Simulation summary

Task: estimate the DFT-r2SCAN result for CaZn$_5$Al$_2$ in #71.
Answer: colour CIELAB (L*) 82, colour CIELAB (a*) -2, colour CIELAB (b*) -4 and colour CIELAB (C*) 5